β-Si3N4 (P6_3/m, hexagonal), Si interstitial, charge -1, Cs symmetry; RPBE at r2SCAN's lattice; bond length Si-N (at the defect): 2.114 Å